Within PBEsol, MoNi$_{2}$Cu in P4/mmm is found to have a lowest optical phonon at the zone centre (negative if imaginary) of 147.4 cm⁻¹, a resistivity from phonons at 300 K (in the basal plane) of 9.954 μΩ cm, a resistivity from phonons at 300 K (along c) of 9.063 μΩ cm, an electron-phonon coupling constant λ of 0.303 and an electrons' mean free path at 300 K of 10.79 nm.

Within HSE06, YCu$_{2}$Sn in Fm$\bar{3}$m is found to have a density of states within about 0.2 eV of the Fermi level of 0.224 states/eV per atom, a mean Fermi velocity of 10.73 10⁵ m/s, a shear modulus (Hill average) of 39.59 GPa, a Young's modulus (Hill average) of 103.7 GPa, an elastic constant C11 of 147.2 GPa and an elastic constant C12 of 55.09 GPa.

Within rVV10, SnMn2S6 in P-3m1 (on the lattice of TiMn2S6) is found to have a computed band gap of 0.00 eV.

Ca$_{3}$SbBr$_{3}$ in Pm$\bar{3}$m was studied in PBEsol, where its bulk modulus equals 33 GPa.